DFT results

Q: What does r2SCAN give for an equimolar H/OLi/SiH3 monolayer on the silicon face of cubic SiC(111) under a strain of −2.5%?
A: The ionization potential is 3.75 eV.

Task: estimate the r2SCAN result for the (111) C face of zinc-blende SiC strained by −2.3% with CN, NC and phosphorus each occupying a third of the surface sites.
Answer: ionization potential 10.2 eV and EA 8.62 eV

Q: What does HSE06 give for ⅔ CH3 + ⅓ SiH3 on Si(111) at −3% strain?
A: The ionization potential is 4.26 eV.

Task: estimate the r2SCAN result for CN bound to the (111) surface of silicon.
Answer: ionization potential 9.12 eV and EA 8.36 eV